Computed values

| Crystal | Symmetry | Case | measured | Method | Result |
|---|---|---|---|---|---|
| BaSr2O3 | P-3m1 | - | - | DFT-r2SCAN | electronic permittivity by r2SCAN 3.68 |
| cubic rubidium hexaiodostannate(IV) | - | - | - | DFT-r2SCAN | formation energy -1.01 eV/atom |
| Y2Si2O7 | P21/m | - | - | DFT-r2SCAN | electronic permittivity by r2SCAN 3.10 |
| olivine cadmium orthogermanate | - | - | Cd2GeO4 (amorphous): electron mass 0.33 m_e | r2SCAN+rVV10, without spin-orbit coupling, over all directions | mean electron effective mass 0.26 m_e |
| TaGeH | P-6m2 | - | - | DFT-r2SCAN | formation energy -0.24 eV/atom |
| ordered CdTe0.5S0.5 | P-4m2 | - | - | r2SCAN+rVV10 | density 5.40 g/cm³; energy above competing phases 39 meV/atom; cohesive energy 2.67 eV/atom |
| Cu2MgSiSe2S2 | Pmn21 | - | - | DFT-HSE06 | theoretical band gap 2.42 eV |
| TiO | Fm-3m | - | - | DFT-r2SCAN | shear modulus 71 GPa; Young's modulus 189 GPa |
| HfNb2Mo | Fm-3m | (310) surface | - | DFT-r2SCAN | surface energy 2.28 J/m2 |
| NdCo2AsN | Cmcm | - | - | DFT-r2SCAN | bulk modulus 148 GPa |
| Ag2CdSiS4 | Pc | - | - | DFT-r2SCAN | electronic permittivity by r2SCAN 5.82 |
| M'-yttrium orthotantalate | - | - | - | Boltzmann equation in the hybrid HSE06 | share of the lattice thermal conductivity that is tunnelling between modes at 300 K by the Boltzmann equation in HSE06 6.05 %; ratio of the best direction's lattice thermal conductivity to the worst's at 300 K by the Boltzmann equation in HSE06 1.81; lattice thermal conductivity in its worst direction at 300 K by the Boltzmann equation in HSE06 3.88 W/(m K); mean width of the phonons, as a share of their frequency, at 300 K by the Boltzmann equation in HSE06 2.00 %; mean lattice thermal conductivity in HSE06 at 300 K 5.73 W/(m K) |